First-principles data

| Compound | System | Functional | Remark | E_th (thermochemical, 0 K) [eV] |
|---|---|---|---|---|
| the gas-phase dissociative electron attachment e⁻ + C2H3 → CH2⁻ + CH | parent molecule: vinyl radical | PBE0-D3(BJ)//ωB97X-D3(BJ) | not checked against measurements | 6.63 |